r2SCAN gives the NNbTa (100) surface in #129 (7.9 Å thick) an average DOS within approximately ±0.2 eV of the Fermi level of 0.669 states/eV per atom.

LDA predicts that ordered BeBr₀.₅Cl₁.₅ in #8 has a me* of 0.34 m_e.

Measurements on BN (cubic, F-43m) find an electron affinity of -0.3 eV. LDA predicts that a freestanding sheet of BN (boron nitride) in #187 (number of layers: 5) has an electron affinity (EA) of 1.87 eV.

LDA gives Al₄As₆GaIn in #156 (remark: doubtful: it includes the strain energy of another functional's geometry) an enthalpy of mixing ΔH_mix from the P3m1 end members InGa₅As₆ and InAl₅As₆ of 0.512 meV atom⁻¹.

PBE+D3(BJ) gives the (11-20) surface of MgZnO2 in P3m1 (4.9 Å film) (remark: doubtful: it includes the strain energy of another functional's geometry) a surface energy γ of 1.51 J/m^2.

PET-MAD-S 1.6 (machine-learned potential) predicts that a neutral Sb vacancy (next to 1 Al and 3 Ga) in Ga2AlSb3 in Cm (30-atom cell, from the pure elements) has an E_f of 3.51 eV.

HSEsol gives a neutral vacant O site (site 2 of 8) in Bi₄CaCdO₁₂ in #6 (36-atom supercell) a calculated max. energy gap near EF of 0.994 eV and a calculated gap between the highest occupied and lowest unoccupied levels of 0.994 eV.

PBE gives the InO₃Sc (11-20) surface in #161 (10.8 Å thick) (remark: doubtful: it includes the strain energy of another functional's geometry) a surface energy γ of 1.25 J/m^2.

PW91 gives a neutral Te-on-Nb antisite in Nb3Te4 in P63/m (28-atom cell) an average DOS within approximately ±0.4 eV of the Fermi level of 0.420 states/eV per atom.

PBEsol predicts that B₄FeNi₃ in #6 has an average DOS within approximately ±0.4 eV of the Fermi level of 0.423 states/eV per atom, a spin polarisation in the vicinity of the Fermi level of -7.17 % and a largest single-site spin moment (m_max) of 0.593 μ_B.

RPBE gives C₂N₆Nb₄Ta₃V in #8 an average DOS within approximately ±0.4 eV of the Fermi level of 0.363 states/eV per atom.

As measured, NiTe2 (P-3m1) has a = 3.843, c = 5.265 Å (melonite) and a density of 7.52 g/cm³ (CdI2 type, X-ray density, second preparation, X-ray powder diffraction). PBE gives 1T-nickel ditelluride an a-axis lattice constant of 3.886 angstrom, a cell parameter along the c axis of 5.332 angstrom, a density of 7.475 g/cc, a mean NN distance of 2.598 angstrom and a shortest interatomic distance of 2.598 angstrom.